{"compound": "clean Ge(001)-2×1", "system": "band of the antisymmetric B-H stretch of BH2 bonded to two Ge (one mode per cell) at the reacting site after the step BH3(g) → BH2* + H* (at the two atoms of one dimer (bare Ge and bare Ge)), 2.6 nm² cell", "method": "r2SCAN+rVV10", "remark": "not checked against measurements; other bonds also changed, which the equation doesn't show; the product may have lower forms", "surface-normal component of the infrared intensity per cell [km/mol]": 0.0}
{"compound": "a single W adatom on two layers of pseudomorphic Pt on Ir(111)", "method": "transition-state theory on PBEsol with r2SCAN+rVV10's prefactor", "remark": "not checked against measurements; the added element's arrangement is assumed", "rate constant k_hop(25 °C) per path, easiest direction [s⁻¹]": 1.8e+09, "rate constant k_hop(100 °C) per path, easiest direction [s⁻¹]": 8.7e+09, "rate constant k_hop(250 °C) per path, easiest direction [s⁻¹]": 5.1e+10, "rate constant k_hop(400 °C) per path, easiest direction [s⁻¹]": 1.4e+11}
{"compound": "interstitial H near the interface of SiO2 on the polar faces of GaN", "system": "1.5 Å into the amorphous SiO2 from interface 1, the Ga face, (0001), of GaN against SiO2, bonded to 1 O at charge +1, bonded to 1 Ga at charge -1", "method": "HSE06", "remark": "one site in one model; a metastable level; the H stays a proton, with its electrons on the stack's own atoms; this method missed its lab check", "defect level above the GaN VBM for a change of charge from 0 to +1 with atoms frozen in the initial-state geometry [eV]": 1.72, "ionic relaxation energy in charge state +1 after a vertical transition from charge state 0 [eV]": 1.26, "mass-weighted atomic displacement on charge capture or emission, ΔQ (+1/0) [amu^½ Å]": 4.3}
{"compound": "gaseous SiH3(CH2SiMe3)", "system": "name: (trimethylsilylmethyl)silane", "method": "G0W0@ωB97X-D3(BJ)//ωB97X-D3(BJ)", "negative of the energy of occupied level 7 relative to vacuum, counted from the highest, degenerate levels grouped [eV]": 13.9, "negative of the energy of occupied level 8 relative to vacuum, counted from the highest, degenerate levels grouped [eV]": 14.3, "negative of the energy of occupied level 9 relative to vacuum, counted from the highest, degenerate levels grouped [eV]": 14.7, "negative of the energy of occupied level 10 relative to vacuum, counted from the highest, degenerate levels grouped [eV]": 15.7, "negative of the energy of occupied level 11 relative to vacuum, counted from the highest, degenerate levels grouped [eV]": 17.5}
{"compound": "H at an interstitial site in amorphous In-Ga-Zn oxide (In:Ga:Zn = 5:1:6 at. ratio)", "system": "162-atom model no. 5, EF = E_CBM, chemical potential from ½H2", "method": "HSE06 (relaxed in HSE06)", "remark": "a learned potential made the glass; not checked against measurements", "minimum E_form over sites (q = -1, non-hydride structures omitted at q = -1) [eV]": 0.44}
{"compound": "amorphous In-Zn oxide (In:Zn = 1:3)", "system": "O atom (of those within 4 Å) whose 1s level changes most at an O vacancy (charge +2)", "method": "r2SCAN with a full core hole", "remark": "such values missed their lab check; a learned potential made the glass; some sites include a lasting rearrangement of the glass", "centroid of the O K-edge X-ray absorption spectrum from 528 to 548 eV, broadened by 1 eV, aligned to the experimental peak of ZnO and averaged over the 14 O sites coordinated by 1 In and 3 Zn [eV]": 538.53, "O K-edge NEXAFS centroid position (528 to 548 eV, broadened by 1 eV, energy axis calibrated on the experimental ZnO peak, mean of the 8 absorbing sites with a first coordination shell of 4 Zn) [eV]": 538.60, "avg. O K-edge XAS ΔE_onset (34 sites, ref. same atom without defect) [eV]": -0.16, "minimum signed shift among 34 sites of the O K-edge NEXAFS onset from that of the same atom in the defect-free cell [eV]": -1.01, "displacement of the oxygen K-edge absorption threshold energy from the same atom's defect-free value, maximum over 34 sites [eV]": 0.52, "standard deviation (1σ) of the O K-edge absorption onset shift over 34 sites [eV]": 0.36}
{"compound": "zinc blende GaSb", "system": "Be(Ga)–Te(Sb) complex, most stable geometry for each charge state", "method": "HSE06", "remark": "not checked against measurements", "V_rel (q = 0) [Å3]": -12.5, "strain derivative of the formation energy in charge state 0 under tensile biaxial strain in the (001) plane [meV/%]": 49, "strain coefficient of the formation energy for uniaxial stress along [110], tension positive, charge state q = 0 [meV/%]": 24}
{"compound": "an In dangling bond (backed by two As and one O) near the interface of Al2O3 on In-terminated InAs(001)", "system": "0.7 Å into the InAs from interface 2, the lower cation-terminated (001) face of InAs against Al2O3, total charge +1, reaction: In-H → bare In + H in a nearby bond", "method": "HSE06", "remark": "one path at one site in one model; may include a change elsewhere in the stack; not checked against measurements", "transition-state total energy relative to the neutral passivated site plus a hole at the InAs valence-band edge [eV]": 0.68}
{"compound": "Si diffusion along the coincidence interface of Mo(001) with TiN(001)", "system": "8:9 surface unit cells, twist angle 45°, in-plane strain in TiN of -0.7% and -0.7%", "method": "PBEsol", "remark": "the same calculation in r2SCAN missed its lab check; an idealized interface", "activation energy for diffusion along [010] (including any defect formation energy) [eV]": 3.58, "activation energy for diffusion along [-100] (including any defect formation energy) [eV]": 3.58, "activation energy in the easiest direction minus the bulk value [eV]": -0.50, "segregation-corrected activation energy difference, Qgb + E_seg − Q_bulk (easiest direction) [eV]": -2.26}
{"compound": "MgZnO2 (Pmc21) with 6.25% of the Mg sites occupied by Mo (1.3×10²¹ cm⁻³)", "system": "ordered alloy, periodic array of neutral dopants, at the undoped r2SCAN lattice, site symmetry 1, no spin-orbit coupling", "method": "LAK on r2SCAN geometries", "remark": "not checked against measurements; another form is close in energy, and other methods may prefer it", "band center of the minority-spin Mo d impurity band in the conduction band relative to E_VBM [eV]": 5.08, "onset of the minority-spin Mo d-derived conduction-band states above the VBM [eV]": 4.49, "top of the minority-spin-channel Mo d band inside the conduction band, referenced to the VBM [eV]": 6.35, "filling fraction of the minority-spin Mo d level resonant with the conduction band [%]": 0.0, "Mo weight of the minority-spin Mo d level in the CB [%]": 63}
{"compound": "amorphous mixed oxide of indium, gallium and zinc in the atomic proportions 1:4:1", "system": "Zn atom (bonded to 5 O at 1.91 to 2.50 Å), melt-quench model no. 7, without defects", "method": "LAK on r2SCAN geometries", "remark": "such values missed their lab check; a learned potential made the glass", "⁶⁷Zn NMR quadrupolar coupling parameter C_Q [MHz]": -29.5}
{"compound": "alpha-cristobalite SiO2 (101) surface carrying 4.9 × 10¹⁴ single silanols/cm²", "system": "band of the O-H stretch of weakly hydrogen-bonded OH bonded to Si (the lower in wavenumber of 2 such; 2 modes per cell) at the reacting site after the step O-SiMe3* + AlCl3 → O-AlCl2* + SiMe3Cl (earlier: SiMe3(NMe2) binds at O-H and loses NMe2 as HNMe2), supercell cross-section 1.6 nm²", "method": "r2SCAN+rVV10", "remark": "such values missed their lab check in r2SCAN+rVV10; the product may have lower forms; rough for a hydrogen-bonded group", "Morse-estimated fundamental ν01 [cm-1]": 3484}
{"compound": "bare RuAl(110)", "system": "ordered monolayer of the carboxylic acid C3H6O2 (R-COOH → RCOO* + ½ H2, R = ethyl), 3.19 molecules per nm², 2 per cell", "method": "optB88-vdW on rev-vdW-DF2 geometries", "remark": "not checked against measurements; r2SCAN+rVV10's magnetism here may be an artefact; noisy by about 0.05 eV", "substrate workfunction (WF) before SAM deposition [eV]": 4.92}
{"compound": "β-ZrF4(100) with one added ZrF4 unit", "system": "reaction Zr* + 4 F* + HI(g) → ZrF3I(g) + HF(g) at the added Zr atom (originally bonded to 6 F), 1.54 nm² cell", "method": "r2SCAN+rVV10", "remark": "this method missed its lab check on which materials etch", "overall ΔE per removed atom [eV]": 2.34}
{"compound": "bare α-Al2O3(1-102)", "system": "recoil ejection of Al from the surface, aluminum at a depth of 0.41 Å from the slab's highest atom, attached through 5 Al–O bonds, recoiling perpendicularly outward, 0 K, 1.22 nm² cell", "method": "r2SCAN molecular dynamics", "remark": "not checked against measurements; it probably comes clear as an ion, and the cost of making it neutral is counted", "residual outward Ek of escaped Al (est., E_recoil = 19.8 eV) [eV]": 0.34}
{"compound": "near-interface Al_Si in SiO2/4H-SiC (polar faces)", "system": "1.3 Å into the amorphous SiO2 from interface 2, the C face, (000-1), of 4H-SiC against SiO2, at a site bonded to 1 C + 3 O", "method": "HSE06", "remark": "one site in one model; this method missed its lab check; includes rebonding", "E_vert(+1 → 0) − EV in 4H-SiC [eV]": 3.33, "ionic relaxation energy in charge state 0 after a vertical transition from charge state +1 [eV]": 3.21, "mass-weighted atomic displacement on charge capture or emission, ΔQ (+1/0) [amu^½ Å]": 7.0}
{"compound": "MoN", "space_group": "No. 62", "system": "Sn(i) defect", "method": "RPBE on r2SCAN geometries", "remark": "not checked against measurements; the perfect host can distort, which makes this less sure; it pushes an atom of Mo off its site", "E_sol(Sn) vs. bulk Sn [eV]": 10.55}
{"compound": "chlorine atom adsorbed on Al/Ni-terminated NiAl (110) with Al precoverage of 12.8 per nm²", "system": "cell cross-section 0.94 nm^2", "method": "rev-vdW-DF2", "remark": "the surface itself rearranges", "shortest Cl–Al bond length between adsorbate and surface [angstrom]": 2.13}
{"compound": "β-Si3N4(0001) with 6.0 NH2 and 6.0 NH per nm²", "system": "band of the antisymmetric N-H stretch of NH2 bonded to Hf (the higher in wavenumber of 2 such; one mode per cell) at the reacting site after the step N-HfCl2(NH2)* + NH3 → N-HfCl(NH2)2* + HCl (earlier: HfCl4 binds at N-H and loses Cl as HCl, then NH3 replaces the grafted group's Cl with NH2, releasing HCl), 1.5 nm² cell", "method": "PBEsol", "remark": "not checked against measurements; the product may have lower forms", "surface-normal component of the infrared intensity per cell [km/mol]": 1.8}
{"compound": "InF3 + SiH2Cl2 → In(SiHCl2)F2 + HF (silylation, gas phase)", "method": "r2SCAN-D4//ωB97X-D3(BJ)", "remark": "not checked against measurements", "ΔH of reaction at 298 K [kJ/mol]": -2.5}
{"compound": "In-Zn-O in the amorphous phase (In:Zn at. ratio 2:1)", "system": "In atom (bonded to 5 O; 2.56 Å from the defect) at interstitial H (charge -1; as a hydroxyl; nearest metals In at 2.4 Å, In at 2.5 Å, In at 2.6 Å, Zn at 2.6 Å and In at 2.9 Å)", "method": "r²SCAN", "remark": "such values missed their lab check, which had only other elements; a learned potential made the glass; the structure isn't a minimum in HSE06; it may ionize in a larger cell; metals trap two of the electrons, and in HSE06 such forms are almost never as stable as charge +1; includes a lasting rearrangement of the glass", "¹¹⁵In nuclear quadrupole coupling constant (C_Q) [MHz]": -170, "EFG asymmetry parameter η": 0.39}
{"compound": "polar orthorhombic (Pca21) HfO2 with Al on 12.5% of the cation sites and compensating vacancies on 3.12% of the O sites", "system": "(111) film at -2% biaxial strain, one quasi-random Hf28Al4O62 cell, uniform polarization reversal with the polar and spacer layers swapping roles", "method": "PBEsol", "remark": "the same calculation in r2SCAN+rVV10 missed its lab check; a more distorted form of the stress-free polar phase is lower; probably an upper bound; real films switch at far lower fields", "intrinsic coercive field from max. dE/dP along the path, forward switching [MV/cm]": 5.5, "theoretical intrinsic coercivity from the steepest slope of the polarization-reversal path, backward [MV/cm]": 8.6}
{"compound": "bare (110)-oriented surface of rutile-structured TiO2", "system": "surface Ti atom (bonded to 5 O, and to O of the adsorbate; 1.3 Å below the adsorbate-free surface's top heavy atom; one of 2 alike) beside reacted HCOOH (split into CHO2 (on Ti) and H (on O)), surface coverage 0.87 nm⁻²", "method": "r2SCAN ΔSCF on r2SCAN+rVV10 geometries", "remark": "its calibration, in a metal, may not carry over; other products may be lower; less sure, as electrons probably drifted into a level that the hole pulls down; less sure for a transition metal in a compound", "Ti 2p3/2 BE (vs. E_vac of the adsorbate-free surface, one-point calibration to experiment) [eV]": 463.95}
{"compound": "decomposition of CH3OH* to CH2OH* + H* over Rh(111) in the presence of coadsorbed cyclopentadienyl (Cp) at 1.9 nm⁻²", "system": "cell cross-section 1.57 nm^2", "method": "harmonic transition-state theory on RPBE//rev-vdW-DF2", "decadic logarithm of the forward rate coefficient in s⁻¹ at 200 °C": 2.9, "decadic logarithm of the forward rate coefficient in s⁻¹ at 300 °C": 4.5, "decadic logarithm of the forward rate coefficient in s⁻¹ at 400 °C": 5.6, "log10 of the site-normalized backward rate constant in s⁻¹ at unit coverages, 300 °C": 7.6}